Simulation summary

When LiBa4B3N6 (Im-3m) is calculated with DFT-HSE06, the atomic volume is 17.2 Å3/atom.